Simulation summary

With PBEsol, we obtain for the band of the Si-O stretch of OH bonded to Si (mixed with the motion of the slab's own bonds; 3 modes per cell) at the reacting site before the step Hf-O-H* + ZnEt2 → Hf-O-ZnEt* + C2H6 (earlier: HfCl4 binds at O-H and loses Cl as HCl, then H2O replaces the grafted group's Cl with OH, releasing HCl (three times)) on α-cristobalite SiO2(101) surface with 4.9 single silanol groups per nm² (cell area 1.6 nm²) (remark: not checked against measurements) an out-of-plane IR intensity per cell of 77 km/mol. With harmonic transition-state theory on optB88-vdW//rev-vdW-DF2, we obtain for the reaction Ti(N(CH3)2)3(Cp)* → Ti(N(CH3)2)2(Cp)* + N(CH3)2* on Si-terminated C54-TiSi2(111) precovered with 13.2 H per nm² (surface cell area 1.82 nm²) (remark: the same calculation in rev-vdW-DF2 missed its lab check on clean surfaces' barriers; the surface itself rearranges; the layer rearranges into a lower form than its reference; counts from the reactant's rearranged layer; the top may be too high, as its layer is in a higher form than the reactant's; the search may have missed a lower arrangement of the layer; may include a further rebuilding of the surface; may be too fast, as any rise to the separated fragments isn't counted) a log10 k_fwd (s⁻¹) at 200 °C of -3.5, a log10 k_fwd (s⁻¹) at 300 °C of -0.9 and a log10 k_fwd (s⁻¹) at 400 °C of 0.9.